Calculated properties

O-transfer step from adsorbed HCO to the Ru(0001) surface, HCO* → CH* + O* by rev-vdW-DF2 (remark: this method missed its lab check) -> intrinsic activation energy of the surface step, from the adsorbed reactant 0.81 eV
the reaction SiF2N(CH3)2* → SiFN(CH3)2* + F* on Si-terminated MnP-type RhSi(011) (axes b < a < c) by RPBE//rev-vdW-DF2 -> intrinsic activation energy of the surface step, from the adsorbed reactant 0.68 eV
the reaction Ni(CH2CHCH2)(Cp)* → Ni(CH2CHCH2)* + (Cp)* on Al/Ni-terminated NiAl(110) by optB88-vdW//rev-vdW-DF2 (remark: the same calculation in rev-vdW-DF2 missed its lab check; the saddle is mainly another motion than the bond's breaking) -> intrinsic activation energy of the surface step, from the adsorbed reactant 1.29 eV, transition-state energy relative to the gas-phase reactant 0.60 eV
the reaction Hhfac* → hfac* + H* on Ir(211), Hhfac: hexafluoroacetylacetone (enol), hfac: hexafluoroacetylacetonate by rev-vdW-DF2 (remark: this method missed its lab check) -> intrinsic activation energy of the surface step, from the adsorbed reactant 0.78 eV, transition-state energy relative to the gas-phase reactant -1.63 eV
H-transfer step from adsorbed CNH2 to the Mo(111) surface, CNH2* → CNH* + H* by RPBE//rev-vdW-DF2 -> intrinsic activation energy of the surface step, from the adsorbed reactant 0.97 eV
the reaction CH2CH* → CH2C* + H* on Si-terminated tetragonal MoSi2(112) by rev-vdW-DF2 (remark: this method missed its lab check; the surface itself rearranges) -> intrinsic activation energy of the surface step, from the adsorbed reactant 1.01 eV
cyclo[CH2CHCHCHCH2CHCHCH]* → cyclo[CH2CHCHCHCHCHCHCH]* + H* on Al-terminated θ-CuAl2(001) by RPBE//rev-vdW-DF2 -> intrinsic activation energy of the surface step, from the adsorbed reactant 1.17 eV
the reaction SiH2SiH2* → 2 SiH2* on Co/Si-terminated CoSi(100) precovered with 12.8 Si per nm², 1.17 nm² cell by rev-vdW-DF2 (remark: this method missed its lab check on clean surfaces' barriers; the surface itself rearranges) -> intrinsic activation energy of the surface step, from the adsorbed reactant 1.15 eV
the reaction O2* → 2 O* on Rh(211) precovered with 16.9 O per nm², 1.07 nm² cell by optB88-vdW//rev-vdW-DF2 (remark: the same calculation in rev-vdW-DF2 missed its lab check on clean surfaces' barriers; the surface itself rearranges; the layer rearranges into a higher form than its reference, and a lower one may exist; the layer has a lower arrangement that the search missed; may include a further rebuilding of the surface; the layer is metastable) -> intrinsic activation energy of the surface step, from the adsorbed reactant 0.27 eV
the reaction SiCl(CH3)2* → Si(CH3)2* + Cl* on Ni(111) by r²SCAN+rVV10//rev-vdW-DF2 (remark: the same calculation in rev-vdW-DF2 missed its lab check) -> intrinsic activation energy of the surface step, from the adsorbed reactant 0.01 eV
SiHF3(ads) → SiHF2(ads) + F(ads) on Si-terminated PtSi(011) (axes b < a < c) by r²SCAN+rVV10//rev-vdW-DF2 (remark: the same calculation in rev-vdW-DF2 missed its lab check) -> intrinsic activation energy of the surface step, from the adsorbed reactant 0.76 eV, transition-state energy relative to the gas-phase reactant 0.49 eV
surface decomposition of SiH2Br2* to SiH2Br* + Br* on the Si termination of tetragonal-phase WSi2(112) by r²SCAN+rVV10//rev-vdW-DF2 (remark: the same calculation in rev-vdW-DF2 missed its lab check) -> intrinsic activation energy of the surface step, from the adsorbed reactant 0.20 eV, transition-state energy relative to the gas-phase reactant -0.28 eV
Ta(HI)(NH)I2(ads) → Ta(NH)I2(ads) + HI(ads) on ε-TaN(10-11) (N termination) by rev-vdW-DF2 (remark: this method missed its lab check; only an estimate, as no saddle converged) -> intrinsic activation energy of the surface step, from the adsorbed reactant 0.15 eV
the reaction Sc(CH3NC(CH3)NCH2)Cp2* → ScCp2* + CH3NC(CH3)NCH2* on Al/Sc-terminated Al3Sc(111) by rev-vdW-DF2 (remark: this method missed its lab check; the barrier may be far too high, as the path may not begin at the reactant's lowest pose) -> intrinsic activation energy of the surface step, from the adsorbed reactant 0.44 eV
dissociation of adsorbed AlH2(N(CH3)3) into adsorbed AlH2 and adsorbed N(CH3)3 on Al-terminated Al3Ta(110) by rev-vdW-DF2 (remark: this method missed its lab check) -> intrinsic activation energy of the surface step, from the adsorbed reactant 0.66 eV
SiCl3I(a) → SiCl3(a) + I(a) on the (110) face of CsCl-prototype RuSi terminated by both Ru and Si by RPBE//rev-vdW-DF2 (remark: the reactant is unbound in this method, so this means little) -> intrinsic activation energy of the surface step, from the adsorbed reactant 0.64 eV
splitting of chemisorbed COOH into adsorbed CO2 and a hydrogen adatom on Si-terminated TaSi2(10-12) by r²SCAN+rVV10//rev-vdW-DF2 (remark: the same calculation in rev-vdW-DF2 missed its lab check) -> intrinsic activation energy of the surface step, from the adsorbed reactant 0.80 eV
cyclo[CH(O)CH2CHCHCHCHCH2CH]* → cyclo[C(O)CH2CHCHCHCHCH2CH]* + H* on Cu(111) by RPBE//rev-vdW-DF2 -> intrinsic activation energy of the surface step, from the adsorbed reactant 0.72 eV
SiH3OC(CH3)(CHC(CH3)(O))* → SiH2OC(CH3)(CHC(CH3)(O))* + H* on the Si-terminated IrSi(011) surface (b < a < c) by rev-vdW-DF2 (remark: this method missed its lab check; a lower, chelated state may have been missed; the saddle has no imaginary mode on a rigid slab; it probably has a faster way to split; the saddle is mainly another motion than the bond's breaking) -> intrinsic activation energy of the surface step, from the adsorbed reactant 0.00 eV
SiH3N(CH3)2* → N(CH3)2* + SiH3* on TiSi(210) (Si-term., b < c < a) by RPBE//rev-vdW-DF2 -> intrinsic activation energy of the surface step, from the adsorbed reactant 0.58 eV, transition-state energy relative to the gas-phase reactant 0.16 eV
splitting of chemisorbed CH2OH into adsorbed CHOH and a hydrogen adatom on Al-terminated RuAl(100) by optB88-vdW//rev-vdW-DF2 (remark: the same calculation in rev-vdW-DF2 missed its lab check) -> intrinsic activation energy of the surface step, from the adsorbed reactant 2.02 eV
O-transfer step from adsorbed CH2CO to the Co(0001) surface, CH2CO* → CH2C* + O* by RPBE//rev-vdW-DF2 -> intrinsic activation energy of the surface step, from the adsorbed reactant 0.92 eV, transition-state energy relative to the gas-phase reactant 0.55 eV
the reaction TiI* → Ti* + I* on Si/Ti-terminated Ti5Si3(0001) by r²SCAN+rVV10//rev-vdW-DF2 (remark: the same calculation in rev-vdW-DF2 missed its lab check; run without spin, with rev-vdW-DF2's change with spin added; the saddle has no imaginary mode on a rigid slab) -> intrinsic activation energy of the surface step, from the adsorbed reactant 0.12 eV
TiSi2(131) surface step SiCl2F2(ad) → SiClF2(ad) + Cl(ad) (Strukturbericht C54, Si/Ti-terminated, cell edges a < b < c) by RPBE//rev-vdW-DF2 -> intrinsic activation energy of the surface step, from the adsorbed reactant 0.34 eV, transition-state energy relative to the gas-phase reactant 0.35 eV